DFT results

## gas-phase dissociative electron attachment e⁻ + SbH2Ph → SbHPh⁻ + H
B2GP-PLYP-D3(BJ)//ωB97X-D3(BJ) results
remark: not checked against measurements
thermodynamic threshold (T = 0 K): 1.23 eV

## gas-phase dissociative ionization e⁻ + GaH3(PMe3) → GaH2(PMe3)⁺ + H + 2 e⁻
PBE0-D3(BJ)//ωB97X-D3(BJ) results
remark: not checked against measurements
thermodynamic threshold (T = 0 K): 8.55 eV

## the gas-phase dissociative electron attachment e⁻ + W(NH3) → W⁻ + NH3
ωB97M-V//ωB97X-D3(BJ) results
remark: not checked against measurements
thermodynamic threshold (T = 0 K): 0.12 eV

## gas-phase dissociative ionization e⁻ + MoOCl(OEt) → MoO(OEt)⁺ + Cl + 2 e⁻
PBE0-D3(BJ)//ωB97X-D3(BJ) results
remark: not checked against measurements
thermodynamic threshold (T = 0 K): 11.91 eV